Calculated properties

O10Ta3V in Amm2, no. 38, -1.6% equibiaxial strain in (001)
functional: r²SCAN
remark: doubtful
conduction-band effective mass: 1.70 m_e

GaAl4P5 in R3m
functional: PBEsol
conduction-band effective mass: 0.33 m_e

AlIn2N3 in P3m1, no. 156, +1% equibiaxial strain in (0001)
functional: AM05
conduction-band effective mass: 0.07 m_e

Al8Te3Se3S2 in Pm
functional: PBE+D3
conduction-band effective mass: 0.56 m_e

ordered Cd0.5Zn0.5S in Ima2, no. 46
functional: PBE
conduction-band effective mass: 0.14 m_e

InLiH2F2 in R3m
functional: mBJ
conduction-band effective mass: 0.74 m_e

Nb2O5 in I4/mmm, no. 139, under an applied pressure of 1.5 GPa
functional: LDA
remark: doubtful
conduction-band effective mass: 0.32 m_e
observed: Nb2O5 (α): electron mass 4 m_e (oxygen-deficient, n-type, Seebeck effect)

Ba2O9SrTi3 in Cmmm, no. 65, uniaxial [001] strain of -2.25%
functional: LAK
conduction-band effective mass: 0.67 m_e

ordered W0.5Mo0.5S0.25Se1.75 in Cm, no. 8, -0.75% equibiaxial strain in (100)
functional: PBE+D3(BJ)
remark: doubtful
conduction-band effective mass: 0.47 m_e

HfLi2PbSe4 in Pmm2, no. 25
functional: LDA
remark: doubtful
conduction-band effective mass: 0.42 m_e

ordered W0.5Mo0.5O3 in P4/n, no. 85, uniaxial [100] strain of -1%
functional: PBEsol
remark: doubtful
conduction-band effective mass: 0.25 m_e

Br3Cs2F3In2 in R3m, no. 160
functional: PBEsol
conduction-band effective mass: 0.60 m_e